When Hf8Pd3Zn (P4/mmm, #123) is calculated with DFT-r2SCAN, the mean Bader charge (Pd) is -1.50 e and the mean Bader charge (Zn) is -1.10 e.